Simulation summary

decomposition step of surface-bound cyclic C(CCH)CHCH(O)CHCH to cyclic C(CC)CHCH(O)CHCH plus adsorbed H on Ru(10-11) by harmonic transition-state theory on r2SCAN+rVV10//rev-vdW-DF2 (remark: the same calculation in rev-vdW-DF2 missed its lab check on barriers) => log10 k_fwd (s⁻¹) at 200 °C 6.7, log10 k_fwd (s⁻¹) at 300 °C 7.8, log10 k_fwd (s⁻¹) at 400 °C 8.6, log10 kb (s⁻¹ per site, unit coverages) at 300 °C 5.4
Sn(NMe2)4 adsorbed on hydroxylated hexagonal La2O3(0001), with 10.0 OH per nm², undissociated, 0.83 molecules/nm² by r2SCAN+rVV10 (remark: not checked against measurements; one of several forms of this termination; the surface is metastable, as it has a lower form; a bond of the surface opens) => energy of adsorption, negative when adsorption is favorable -1.69 eV
(0001)-oriented α-Al2O3 with a hydroxylated surface, 15.3 bridge-bonded OH per nm², reaction O-H* + Hf(OMe)4 → O-Hf(OMe)3* + MeOH (first ligand exchange), 1.37 nm² surface cell by HSE06-D3(BJ)//r2SCAN+rVV10 (remark: not checked against measurements) => pre-reaction adsorption energy, negative when bound -2.01 eV, reaction energy ΔE, separated reactants → separated products -1.70 eV, reaction energy at the most stable site found, from separated reactants to separated products -1.76 eV, reaction energy from separated reactants to adsorbed products, before desorption -2.33 eV, ΔE_des of the gaseous product 0.64 eV
gas-phase dissociative ionization e⁻ + Si(CH2Ph)Cl3 → SiCl3 + CH2Ph⁺ + 2 e⁻ by PBE0-D3(BJ)//ωB97X-D3(BJ) (remark: not checked against measurements) => thermochemical reaction threshold ΔE(0 K) 10.58 eV
the reaction CH3C(CH3)O* + O* → CH3C(CH2)O* + OH* on Mo(110) by rev-vdW-DF2 (remark: not checked against measurements) => energy of reaction with all species adsorbed separately 0.45 eV
Al at the Mo/TaN coincidence phase boundary, (110) plane of Mo against the Ta-terminated (0001) plane of WC-type TaN, 1.05 nm² of interface per solute atom, surface cell ratio 15:14, relative rotation 0.4°, residual TaN strain 1.4% / -0.7% by RPBE (remark: the same calculation in r2SCAN missed its lab check; an idealized interface, with no sites tried inside the TaN) => Rice-Wang change in work of separation per solute atom, solute on the TaN fracture surface (negative if embrittling) 0.34 eV
SiMe3(NEt2) adsorbed on Si(100)-(2×1), with one H on each dimer atom, undissociated, 0.85 molecules/nm² by r2SCAN+rVV10 => adsorbate net charge from Bader analysis -0.01 e, vacuum level shift upon adsorption -0.15 eV
reaction SiH3OO(g) + e⁻ → SiH3O⁻(g) + O(g), parent molecule: silylperoxyl radical by ωB97M-V//ωB97X-D3(BJ) (remark: not checked against measurements) => thermochemical reaction threshold ΔE(0 K) -0.48 eV
a single Ru adatom on bare monoclinic ZrO2(-111), unreacted with the surface by r2SCAN+rVV10 (remark: this method missed its lab check; rests on an intact structure that is metastable against reacting with the surface) => binding energy relative to the free atom (positive = bound) 2.65 eV
dehydrated amorphous SiO2 surface exposing strained silicon atoms and bearing 1.4 free OH groups per square nanometer, C atom (in C7H6O; bonded to 3 C) of reacted benzaldehyde (inserted into a surface Si-O bond), adsorption density 0.69 nm⁻² by r2SCAN ΔSCF on r2SCAN+rVV10 geometries (remark: its lab check passed, but had no case like this; one small patch, and a learned potential made the glass; the surface is metastable, as it has a lower form; other products may be lower) => C 1s core-level binding energy (CLBE, from the surface's pre-adsorption vacuum level, aligned to one measured peak) 289.93 eV
La2NiGa10 (space group I4/mmm), r2SCAN structure by hybrid DFT (HSE06) => (ρ₀λ)_a, constant mean free path 21.8 ×10⁻¹⁶ Ω m², resistivity–mean free path product for transport along c, constant-λ approximation 65.2 ×10⁻¹⁶ Ω m², ratio λ/⟨σ⟩ of mean free path to direction-averaged conductivity (constant λ) 28.0 ×10⁻¹⁶ Ω m²
CaNi2Ge2 (space group I4/mmm), r2SCAN structure by PBEsol + Boltzmann transport with a constant mean free path (remark: not checked against measurements) => orbital MR (B ⊥ I, Bλ = 100 T nm, three-axis average) 1.1 %, orbital MR (B ⊥ I, Bλ = 1000 T nm, three-axis average) 33 %, longitudinal orbital MR ratio [ρ(B) − ρ(0)]/ρ(0) at Bℓ = 100 T nm, three-axis mean 0.65 %, longitudinal orbital MR ratio [ρ(B) − ρ(0)]/ρ(0) at Bℓ = 1000 T nm, three-axis mean 16 %
the reaction TiF4* + SiCl3* → TiF3* + SiCl3F* on Si-terminated C49-TiSi2(021) (axes a < c < b) by RPBE//rev-vdW-DF2 (remark: the saddle is only one stage's, and another may be higher; DFT didn't follow the whole path) => barrier height from the separately adsorbed reactants 1.16 eV
wurtzite Al0.75Sc0.25N with Ga on 8.33% of the cation sites, (0001) film at -1% biaxial strain, one quasi-random Al32Sc12Ga4N48 cell by DFT (r2SCAN) (remark: not checked against measurements) => longitudinal acoustic velocity along c (open circuit) 9.29 km/s
a-InGaZnO4 obtained at a quenching rate of 3 K ps⁻¹, In atom (with a share of the trapped electrons; neighbours O at 2.08, 2.26, 2.27 and 2.49 Å; nearest metal Ga at 2.61 Å; 1.78 Å from the defect) at an O vacancy (charge 0; the missing O was bonded to 1 In, 1 Ga and 1 Zn; nearest metals Ga at 1.5 Å, Zn at 1.8 Å, In at 1.8 Å, In at 3.4 Å and Zn at 3.4 Å) by DFT (r2SCAN) (remark: a learned potential made the glass) => defect-induced increase in the s-electron population of the atom's sphere 0.13
clean Si(001)-2×1, with its top layer of Ge, reaction GeH4(g) → GeH3* + H* (dissociative adsorption) at the two atoms of one dimer (bare Ge and bare Ge), 2.36 nm² cell by transition-state theory on RPBE//r2SCAN+rVV10 (remark: r2SCAN+rVV10 missed its lab check on barriers) => log10 of the gas-surface reaction rate in s⁻¹ per free site at a reactant gas pressure of 1 Torr and 400 °C -2.9, log10 of the gas-surface reaction rate in s⁻¹ per free site at a reactant gas pressure of 1 Torr and 600 °C -1.4, log10 of the gas-surface reaction rate in s⁻¹ per free site at a reactant gas pressure of 1 Torr and 800 °C -0.5, log10 of the gas-surface reaction rate in s⁻¹ per free site at a reactant gas pressure of 1 Torr and 1000 °C 0.2
cubic diamond (carbon), Ca substitutional (CaC) by r2SCAN with HSE06 band edges (remark: not converged with the cell's size; the host's gap may be too narrow) => charge-state transition level (-2/-1) referenced to the VBM 3.96 eV, charge-state transition level (-2/-1) under the CBM 1.34 eV
bare TiN(100), reaction CoCp(CO)2 → Co(CO)2* + C5H5* (CoCp(CO)2 = dicarbonyl(cyclopentadienyl)cobalt), 1.16 nm² cell by rev-vdW-DF2//r2SCAN+rVV10 (remark: r2SCAN+rVV10 missed its lab check on barriers; a higher saddle may lie on the way; a lower path may exist; the saddle may be that of another motion) => saddle-point energy relative to the isolated reactants -0.64 eV
amorphous 4:1:1 indium-gallium-zinc oxide, O atom (bonded to 1 In, 1 Ga and 1 Zn; 3.66 Å from the defect) at an O vacancy (charge 0; the missing O was bonded to 1 In, 1 Ga and 2 Zn; nearest metals Ga at 1.6 Å, In at 1.7 Å, Zn at 2.4 Å, Zn at 2.5 Å and Zn at 3.5 Å) by DFT (r2SCAN) (remark: such values missed their lab check; a learned potential made the glass) => electric quadrupole coupling constant C_Q of the O-17 nucleus 5.35 MHz, asymmetry parameter η of the electric field gradient tensor 0.47
pseudomorphic Ni on Pt(110) by r2SCAN+rVV10 => biaxial coherency strain relative to the film's own unstrained face-centered cubic (110) plane (positive in tension) 13.3 %
O2* → 2 O* on Cl-precovered Rh(111) (4.0 Cl/nm²), surface cell area 1.01 nm² by rev-vdW-DF2 (remark: this method missed its lab check on clean surfaces' barriers) => transition-state energy relative to the adsorbed reactant 0.19 eV, ETS − E(separately adsorbed products) 2.39 eV, change in transition-state energy from the clean surface, with both energies relative to the gas 0.25 eV
As dangling bond (backed by one Al, one Ga and one In) with O in place of the As near the interface of Al2O3 on As-terminated In0.5Ga0.5As(001), 1.1 Å deep in In0.5Ga0.5As, interface 1, top As-terminated In0.5Ga0.5As(001)/Al2O3 interface by HISS (remark: one site in one model; not checked against measurements) => passivation reaction energy (negative if exothermic) exchanging atoms with O2 molecules and grey As (Fermi level at mid-gap of In0.5Ga0.5As) -2.79 eV
the reaction HCN* → CH* + N* on Al-terminated RuAl(100) by optB88-vdW//rev-vdW-DF2 (remark: the same calculation in rev-vdW-DF2 missed its lab check) => transition-state energy relative to the adsorbed reactant 1.55 eV, energy of the activated complex relative to the reactant in the gas phase 0.05 eV
the gas-phase dissociative ionization e⁻ + MoOBr4 → MoOBr3 + Br⁺ + 2 e⁻ by B2GP-PLYP-D3(BJ)//ωB97X-D3(BJ) (remark: not checked against measurements) => thermochemical reaction threshold ΔE(0 K) 13.29 eV